DFT results

| Formula | Symmetry | Method | Magnetization M [μ_B/atom] |
|---|---|---|---|
| Cd3MnPt4 | No. 47 | DFT (PBEsol) | 0.57 |